DFT results

Ga$_2$Ge$_2$O$_7$ [Fd$\bar{3}$m, #227] by PBEsol -> ρ$_{calc}$ 6.21 g cm⁻³, energy above the convex hull of competing phases 210 meV atom⁻¹
Li$_2$Na$_2$O$_6$TeZn [Fddd, #70] by HSE06 -> volume 10.5 Å3/atom
Mn$_{11}$NNiP$_{23}$ [P1, #1] by r2SCAN -> incompressibility 106 GPa
O$_{10}$Sr$_4$Th [I4/m, #87] by r2SCAN -> calculated band gap E$_g$ 2.09 eV
(110)-oriented B2 InRh surface by r2SCAN -> surface energy σ 1.18 J m-2
Au2SiS3 [P-1], (101) surface by r2SCAN+rVV10 -> surface energy σ 0.25 J m-2
SrLaNiCu2 [Cmcm], (131) face, spin polarization neglected by r2SCAN -> workfunction 2.95 eV
(0001)-oriented AsCdLaTe surface [P$\bar{3}$m1, #164] by r2SCAN+rVV10 -> surface energy σ 0.13 J m-2
Cu$_3$PSSe$_3$ [Cm, #8] by HSEsol -> formation enthalpy -0.31 eV/atom
C$_8$InNb$_{16}$PbSi$_6$ [P$\bar{6}$, #174] by r2SCAN -> magnetic moment 0.00 Bohr magnetons per atom
Ca3Mn2(CN2)5 [C2/m] by HSE06 -> calculated minimum direct band gap 4.32 eV
TiMoN2 [P63/mmc] by r2SCAN -> ρ$_{calc}$ 7.33 g cm⁻³, cohesive energy of the solid 6.01 eV/atom, electronic density of states at the Fermi level N(E$_F$) 0.689 per eV per atom